DFT results

When C3N in Cmmm is calculated with r²SCAN+rVV10, the single-crystal elastic constant C11 is 580 GPa, the single-crystal elastic constant C12 is 107 GPa, the single-crystal elastic constant C13 is -0.7 GPa, the single-crystal elastic constant C22 is 583 GPa, the single-crystal elastic constant C23 is -2.8 GPa and the single-crystal elastic constant C33 is 18.9 GPa.
When Mn3Fe in Immm is calculated with r2SCAN, the single-crystal elastic constant C44 is 90.4 GPa, the single-crystal elastic constant C55 is 115 GPa and the single-crystal elastic constant C66 is 121 GPa.
We ran r²SCAN+rVV10 on stannous pyrophosphate in P-1 and found that its single-crystal elastic constant C44 is 16.0 GPa, its single-crystal elastic constant C55 is 22.9 GPa, its single-crystal elastic constant C66 is 23.3 GPa, its single-crystal elastic constant C14 is -1.0 GPa, its single-crystal elastic constant C15 is 5.4 GPa and its single-crystal elastic constant C16 is -11.1 GPa.
We ran r2SCAN on Ca3LaIr in C2/m and found that its single-crystal elastic constant C46 is -1.1 GPa.
When MgMn5Ti(PO4)6 in P1 is calculated with r²SCAN+U, the single-crystal elastic constant C24 is 0.7 GPa, the single-crystal elastic constant C25 is 0.2 GPa, the single-crystal elastic constant C26 is 17.1 GPa, the single-crystal elastic constant C34 is -3.5 GPa, the single-crystal elastic constant C35 is 12.3 GPa and the single-crystal elastic constant C36 is 4.7 GPa.
When C4H10Cl3N2O2U in P-1 is calculated with r²SCAN+rVV10, the single-crystal elastic constant C11 is 28.8 GPa, the single-crystal elastic constant C12 is 13.6 GPa, the single-crystal elastic constant C13 is 5.0 GPa, the single-crystal elastic constant C22 is 45.6 GPa, the single-crystal elastic constant C23 is 13.7 GPa and the single-crystal elastic constant C33 is 19.3 GPa.
When Mn3CuAl4 in Pmmm is calculated with r2SCAN, the single-crystal elastic constant C11 is 117 GPa, the single-crystal elastic constant C12 is 78.7 GPa, the single-crystal elastic constant C13 is 72.4 GPa, the single-crystal elastic constant C22 is 210 GPa, the single-crystal elastic constant C23 is 35.2 GPa and the single-crystal elastic constant C33 is 219 GPa.
We ran r²SCAN+U on MnMoO3(SeO3)·H2O in P-1 and found that its single-crystal elastic constant C45 is -13.3 GPa, its single-crystal elastic constant C46 is 1.0 GPa and its single-crystal elastic constant C56 is -0.3 GPa.
When Sc3ZrO in Cm is calculated with r2SCAN, the single-crystal elastic constant C44 is 37.5 GPa, the single-crystal elastic constant C55 is 51.1 GPa, the single-crystal elastic constant C66 is 51.2 GPa, the single-crystal elastic constant C15 is 0.7 GPa, the single-crystal elastic constant C25 is -0.4 GPa and the single-crystal elastic constant C35 is -2.4 GPa.
We ran r2SCAN on Mg3IrIn in P21/m and found that its single-crystal elastic constant C44 is 37.5 GPa, its single-crystal elastic constant C55 is 18.8 GPa, its single-crystal elastic constant C66 is 38.7 GPa, its single-crystal elastic constant C15 is -9.8 GPa, its single-crystal elastic constant C25 is 7.1 GPa and its single-crystal elastic constant C35 is 0.8 GPa.
When AgNi2AsO6 in R3 is calculated with r²SCAN+U, the single-crystal elastic constant C15 is 9.7 GPa.
When La2Rh4ZnSn3 in P-4m2 is calculated with r2SCAN, the single-crystal elastic constant C11 is 138 GPa, the single-crystal elastic constant C12 is 100 GPa, the single-crystal elastic constant C13 is 111 GPa, the single-crystal elastic constant C33 is 144 GPa, the single-crystal elastic constant C44 is 23.5 GPa and the single-crystal elastic constant C66 is 27.2 GPa.